Compound & Case & Functional & Remark & Bond dissociation energy (BDE) at 0 K [eV] \\
\hline
gas-phase dissociation AlMe2(OtBu) → AlMe(OtBu) + CH3 & - & B2GP-PLYP-D3(BJ)//ωB97X-D3(BJ) & not checked against measurements & 3.44 \\
gas-phase dissociation HfMeCl2 → HfMeCl + Cl & - & CCSD(T)//ωB97X-D3(BJ) & not checked against measurements; spin-contaminated & 5.20 \\
gas-phase dissociation Si(OEt)2 → Si(OEt) + OEt & - & B2GP-PLYP-D3(BJ)//ωB97X-D3(BJ) & not checked against measurements; a structure keeps a stray imaginary mode & 4.74 \\
gas-phase dissociation BMe(NMe2) → B(NMe2) + CH3 & - & r2SCAN-D4//ωB97X-D3(BJ) & not checked against measurements & 3.09 \\
gas-phase dissociation InBr3(NHMe2) → InBr2(NHMe2) + Br & - & ωB97M-V//ωB97X-D3(BJ) & not checked against measurements & 3.48 \\
gas-phase dissociation SiCpH2 → SiH2 + Cp & - & r2SCAN-D4//ωB97X-D3(BJ) & not checked against measurements & 2.25 \\
gas-phase dissociation Mg(iPr-amd)2 → Mg(iPr-amd) + iPr-amd & iPr-amd: N,N'-diisopropylacetamidinato & ωB97M-V//ωB97X-D3(BJ) & not checked against measurements & 4.68 \\
gas-phase dissociation Ni(EtCp)H → Ni(EtCp) + H & - & B2GP-PLYP-D3(BJ)//ωB97X-D3(BJ) & not checked against measurements & 2.25 \\